DFT results

Crystal  Symmetry  Method  Surface energy [J/m2]
Ag2SnTe3(112)  Imm2, No. 44  r2SCAN+rVV10  0.38